Calculated properties

| Formula | Space group | System | Functional | Remark | Isotropic ¹³C hyperfine coupling a [MHz] | Axial ¹³C hyperfine coupling b (A∥ = a + 2b) [MHz] |
|---|---|---|---|---|---|---|
| 4H-SiC | #186 | Ga incorporated on the Si sublattice next to B incorporated on the Si sublattice, 4H polytype, charge -1, spin 1/2, on the hexagonal site of Si and the hexagonal site of Si, about C1 symmetry, nucleus: C with 1 B at 1.67 Å, 2 Si at 1.89 Å and 1 Ga at 2.15 Å, with the most spin | r2SCAN on HSE06 geometries | in a test radical the isotropic part was over 25% off the all-electron value | 57.8 | 33.7 |
| C | Fd-3m | B on C's site next to Mg on C's site, charge 0, spin 1/2, about Cs symmetry, nucleus: C with 3 C at 1.48 to 1.50 Å and 1 Mg at 1.92 Å, with the most spin | r2SCAN on HSE06 geometries | in a test radical the isotropic part was over 25% off the all-electron value | 98.3 | 54.6 |